DFT results

SnAt2 (P63mc), sheet, 2 layers
functional: TASK
calculated band gap: 2.4 eV

SnTi2N, film with its surfaces parallel to the (11-20) planes, ≈8-Å-thick layer with the outermost Sn substituted by Si, indices in the ordered crystal's lattice basis
functional: GGA-PBEsol
density of states within about 0.2 eV of the Fermi level: 0.629 states/eV per atom
spin polarisation near the Fermi level: -3.18 %
largest spin moment on one atom: 0.074 μB

RbNaZnS2 (C2/c), neutral Rb vacancy, 30-atom cell
functional: OFR2
remark: doubtful: the moment doesn't fit the electron count, so bands are partly filled on this k-mesh
net spin moment of the cell: 0.502 μB
largest spin moment on one atom: 0.030 μB

NaH2S2O4 (C2, No. 5), Br replacing S (3-fold site), 1/8 substitution
functional: r²SCAN
lattice constant a: 14.89 Å
lattice constant b: 6.531 Å
lattice constant c: 5.469 Å
mean distance from the doped site to its 3 nearest neighbours: 1.656 Å
change in volume per atom: 6.282 %